Crystal	Space group	System	Theory	Remark	Fermi contact hyperfine coupling a<sub>iso</sub> of ¹⁷O [MHz]	¹⁷O anisotropic HFCC A<sub>aniso</sub> (A∥ = A<sub>iso</sub> + 2A_aniso) [MHz]	eQV_zz/h at the ¹⁷O nucleus [MHz]	Site spin magnetisation (Voronoi-cell integration) [electrons]
alpha-quartz SiO<sub>2</sub>	P3<sub>2</sub>21, No. 154	silver atom occupying a silicon lattice site, charge 0, spin 1/2, about C2 symmetry, nucleus: O with 2 Si at 1.61 Å, 2.57 Å from the atom with the most spin, mean of 2 alike	PBEsol on HSE06 geometries	HSE06, which gave the structure, may spread the hole too far	-5.10	-3.53	-5.05	0.021